Ir solute atom at a CSL interface of Cu(111) and Ru(0001), substitution at the Cu site under greatest compression, one solute per 0.72 nm², 13:12 surface-cell ratio, relative rotation 16.1°, Ru under -2.7% and -2.7% strain; DFT (r2SCAN) (remark: not checked against measurements; an idealized interface, with no sites tried inside the Ru); solute binding energy relative to a substitutional site in bulk Cu, negative if bound: 0.13 eV
Nb at the Cu Σ11 (113) symmetric tilt GB with [1-10] tilt axis (fcc), substituted for Cu where the boundary is most open, one solute atom per 0.85 nm² of grain boundary; DFT (r2SCAN) (remark: this method missed its lab check); solute binding energy relative to a substitutional site in bulk Cu, negative if bound: -0.31 eV
Al at the Cu(111)/α-Al2O3(0001) coincidence interface with O-terminated α-Al2O3, most compressed Cu site substituted (one solute per 0.72 nm²), 13:4 commensurate cells, misorientation 13.9°, Al2O3 strains -4.2% and -4.2%; DFT (r2SCAN) (remark: not checked against measurements; an idealized interface, with no sites tried inside the Al2O3; a lower, rearranged form isn't counted; it has slipped into the other material's first layer; the host has moments that may be an artifact); solute binding energy relative to a substitutional site in bulk Cu, negative if bound: -3.74 eV
Ga at the Cu/TiN coincidence phase boundary with (111) planes facing each other and Ti-terminated TiN, one impurity atom per 0.66 nm², near-coincidence match of 4:3 surface cells, in-plane rotation 30°, misfit accommodated by straining TiN -2.4% and -2.4%; RPBE (remark: not checked against measurements; an idealized interface, with no sites tried inside the TiN); segregation energy at the preferred site with respect to the substitutional position in bulk Cu (negative = exothermic): -0.28 eV